Q: What does DFT-r2SCAN give for the C_{i} defect in m-hafnium(IV) oxide (M_tot = 0 μ_B at q = 0, M_tot = 1 μ_B at q = -1, metastable state at q = 0) (remark: one charge is never the lowest (negative U); such barriers missed their lab check, and real ones can be far lower)?
A: The electron capture barrier from Marcus theory (initial charge state 0) is 0.01 eV.

Task: estimate the DFT-HSE06 result for the H_{i}–Fe_{i} center in elemental silicon-I (M_tot = 2 μ_B at q = +1, M_tot = 3 μ_B at q = 0, metastable state at q = +1) (remark: such barriers missed their lab check, and real ones can be far lower).
Answer: electron capture barrier from Marcus theory (initial charge state +1) 1.87 eV, Eb,p (classical, CC diagram, q = 0 before capture) 0.03 eV and ΔEb for h⁺ capture (Marcus), initial charge state 0 0.03 eV